| Crystal | Space group | Theory | Remark | Result |
|---|---|---|---|---|
| Ca3 Fe4 Ru2 Si6 | C2/m | r2SCAN meta-GGA | - | maximum on-site magnetic moment 2.44 Bohr magnetons; magnetization 0.00 T; spin polarization ratio at the Fermi energy (absolute value) 0.00 %; energy of the lowest non-ferromagnetic order relative to the ferromagnetic state -6.4 meV per magnetic atom |
| Ga2 Ge1 Mg1 Mo2 O10 | P2/c | r2SCAN meta-GGA | - | maximum on-site magnetic moment 0.61 Bohr magnetons; magnetization 0.00 T; energy of the lowest non-ferromagnetic order relative to the ferromagnetic state -59.5 meV per magnetic atom |
| Au1 Li2 O4 Si1 | C2/c | r2SCAN meta-GGA | - | maximum on-site magnetic moment 0.44 Bohr magnetons; magnetization 0.00 T; energy of the lowest non-ferromagnetic order relative to the ferromagnetic state -62 meV per magnetic atom |
| Nb2MnBe2Al | Cmcm | DFT (PBEsol) | - | maximum on-site magnetic moment 1.06 Bohr magnetons; magnetization 0.00 T; spin polarization ratio at the Fermi energy (absolute value) 0.00 %; energy of the lowest non-ferromagnetic order relative to the ferromagnetic state -9 meV per magnetic atom |
| O2 Sc1 Sr1 | C2/c | r2SCAN meta-GGA | the magnetic order is undecided | maximum on-site magnetic moment 0.10 Bohr magnetons; magnetization 0.00 T; spin polarization ratio at the Fermi energy (absolute value) 16 % |
| Bi1 F2 O3 Ru1 | C2/c | r2SCAN meta-GGA | - | maximum on-site magnetic moment 1.35 Bohr magnetons; magnetization 0.00 T; energy of the lowest non-ferromagnetic order relative to the ferromagnetic state -174 meV per magnetic atom |
| Mn1 Si2 W4 | C2 | r2SCAN meta-GGA | - | maximum on-site magnetic moment 2.89 Bohr magnetons; magnetization 0.00 T; spin polarization ratio at the Fermi energy (absolute value) 0.00 %; energy of the lowest non-ferromagnetic order relative to the ferromagnetic state -12 meV per magnetic atom |
| La3Co2C3 | P1 | r2SCAN meta-GGA | the magnetic order is undecided | maximum on-site magnetic moment 0.61 Bohr magnetons; magnetization 0.06 T; spin polarization ratio at the Fermi energy (absolute value) 11 %; energy of the lowest non-ferromagnetic order relative to the ferromagnetic state 4 meV per magnetic atom |
| Ga3 Nb1 V4 | Im-3m | r2SCAN meta-GGA | - | maximum on-site magnetic moment 1.99 Bohr magnetons; magnetization 0.00 T; spin polarization ratio at the Fermi energy (absolute value) 0.00 %; energy of the lowest non-ferromagnetic order relative to the ferromagnetic state -199 meV per magnetic atom |
| Ni2HfO4 | Cmmm | r²SCAN+U | - | maximum on-site magnetic moment 1.68 Bohr magnetons; magnetization 0.00 T; energy of the lowest non-ferromagnetic order relative to the ferromagnetic state -91 meV per magnetic atom |
| Cs2 Mn1 Se4 V1 | P4_222 | r²SCAN+rVV10 | the magnetic order is undecided | maximum on-site magnetic moment 4.10 Bohr magnetons; magnetization 0.00 T; energy of the lowest non-ferromagnetic order relative to the ferromagnetic state 0.0 meV per magnetic atom |
| Co1 Fe4 Nb4 Sb4 | P-43m | r²SCAN+rVV10 | - | maximum on-site magnetic moment 1.53 Bohr magnetons; magnetization 0.15 T; spin polarization ratio at the Fermi energy (absolute value) 62 %; energy of the lowest non-ferromagnetic order relative to the ferromagnetic state 16 meV per magnetic atom |
| Cr1 Te1 Ti6 | Pm-3 | r2SCAN meta-GGA | - | maximum on-site magnetic moment 3.06 Bohr magnetons; magnetization 0.00 T; spin polarization ratio at the Fermi energy (absolute value) 0.00 %; energy of the lowest non-ferromagnetic order relative to the ferromagnetic state -56 meV per magnetic atom |
| F4 Ni1 Pd1 | Pnc2 | r²SCAN+U | - | maximum on-site magnetic moment 1.73 Bohr magnetons; magnetization 0.00 T; energy of the lowest non-ferromagnetic order relative to the ferromagnetic state -43 meV per magnetic atom |
| La2 Ni1 S6 Sn1 | P-1 | r²SCAN+rVV10 | - | maximum on-site magnetic moment 1.41 Bohr magnetons; magnetization 0.00 T; energy of the lowest non-ferromagnetic order relative to the ferromagnetic state -12 meV per magnetic atom |
| Al1 Ni1 S4 Sc1 | Cmc2_1 | r²SCAN+rVV10 | - | maximum on-site magnetic moment 1.44 Bohr magnetons; magnetization 0.00 T; energy of the lowest non-ferromagnetic order relative to the ferromagnetic state -17 meV per magnetic atom |
| F7 Ni1 Zr1 | P2_1 | r²SCAN+U+rVV10 | the magnetic order is undecided | maximum on-site magnetic moment 1.75 Bohr magnetons; magnetization 0.00 T; energy of the lowest non-ferromagnetic order relative to the ferromagnetic state -1 meV per magnetic atom |
| Gd1 In3 O6 | P2/c | r2SCAN meta-GGA | the magnetic order is undecided | maximum on-site magnetic moment 6.84 Bohr magnetons; magnetization 0.00 T; energy of the lowest non-ferromagnetic order relative to the ferromagnetic state -2 meV per magnetic atom |
| Ni2Ga2O5 | P-1 | r²SCAN+U | the magnetic order is undecided | maximum on-site magnetic moment 1.68 Bohr magnetons; magnetization 0.13 T; energy of the lowest non-ferromagnetic order relative to the ferromagnetic state -58.8 meV per magnetic atom |
| Au1 Ga1 Mn2 | I4/mmm | r2SCAN meta-GGA | - | maximum on-site magnetic moment 4.05 Bohr magnetons; magnetization 0.00 T; spin polarization ratio at the Fermi energy (absolute value) 0.00 %; energy of the lowest non-ferromagnetic order relative to the ferromagnetic state -5 meV per magnetic atom |
| CaNi3Se4 | P21/c | r2SCAN meta-GGA | - | maximum on-site magnetic moment 0.50 Bohr magnetons; magnetization 0.00 T; spin polarization ratio at the Fermi energy (absolute value) 6 % |
| Co1 Mn1 Pt1 | P-3m1 | r2SCAN meta-GGA | - | maximum on-site magnetic moment 3.94 Bohr magnetons; magnetization 0.57 T; spin polarization ratio at the Fermi energy (absolute value) 33 %; energy of the lowest non-ferromagnetic order relative to the ferromagnetic state -63 meV per magnetic atom |
| Mn2CoZn | Imm2 | r2SCAN meta-GGA | the magnetic order is undecided | maximum on-site magnetic moment 3.56 Bohr magnetons; magnetization 0.00 T; spin polarization ratio at the Fermi energy (absolute value) 0.00 %; energy of the lowest non-ferromagnetic order relative to the ferromagnetic state -97 meV per magnetic atom |
| Al1 Fe1 Ir1 Ru1 | P4mm | r2SCAN meta-GGA | the magnetic order is undecided | maximum on-site magnetic moment 3.36 Bohr magnetons; magnetization 0.94 T; spin polarization ratio at the Fermi energy (absolute value) 66 %; energy of the lowest non-ferromagnetic order relative to the ferromagnetic state 1 meV per magnetic atom |
| Mo1 O4 Sn2 | P4/nmm | r²SCAN+rVV10 | - | maximum on-site magnetic moment 0.62 Bohr magnetons; magnetization 0.00 T; spin polarization ratio at the Fermi energy (absolute value) 0.00 %; energy of the lowest non-ferromagnetic order relative to the ferromagnetic state -47 meV per magnetic atom |
| C1 O2 Ti4 | R3m | r²SCAN+rVV10 | - | maximum on-site magnetic moment 0.70 Bohr magnetons; magnetization 0.00 T; spin polarization ratio at the Fermi energy (absolute value) 0.00 %; energy of the lowest non-ferromagnetic order relative to the ferromagnetic state -34 meV per magnetic atom |
| C1 F5 Mn1 O3 Sr2 | P2_1/c | r²SCAN+U | the magnetic order is undecided | maximum on-site magnetic moment 3.34 Bohr magnetons; magnetization 0.29 T; energy of the lowest non-ferromagnetic order relative to the ferromagnetic state 0.0 meV per magnetic atom |
| Fe1 O4 Ru1 | P2_12_12 | r2SCAN meta-GGA | - | maximum on-site magnetic moment 3.63 Bohr magnetons; magnetization 0.00 T |
| Co1 Li2 O2 | P4_2/nmc | r²SCAN+U | - | maximum on-site magnetic moment 2.41 Bohr magnetons; magnetization 0.00 T; energy of the lowest non-ferromagnetic order relative to the ferromagnetic state -66 meV per magnetic atom |
| Co1 O3 Pt1 | R-3 | r²SCAN+U | - | maximum on-site magnetic moment 2.55 Bohr magnetons; magnetization 0.00 T; energy of the lowest non-ferromagnetic order relative to the ferromagnetic state -4.6 meV per magnetic atom |
| Cr1 Cu2 O5 | C2/c | r2SCAN meta-GGA | - | maximum on-site magnetic moment 0.57 Bohr magnetons; magnetization 0.00 T; energy of the lowest non-ferromagnetic order relative to the ferromagnetic state -49 meV per magnetic atom |
| Ir1 La1 O5 Y1 | C2/m | HSE06 hybrid DFT | the magnetic order is undecided | maximum on-site magnetic moment 0.48 Bohr magnetons; magnetization 0.10 T; energy of the lowest non-ferromagnetic order relative to the ferromagnetic state -1 meV per magnetic atom |